With SCAN+rVV10, we obtain for D03 triiron silicide a calculated energy band gap of 0.00 eV. When Fe3Si (Fm-3m) is measured, the band gap is 0 eV (metallic, no gap).
With r²SCAN, we obtain for KAuBa<sub>2</sub>Sb<sub>2</sub> (P-6m2, No. 187) a calculated energy band gap of 0.00 eV.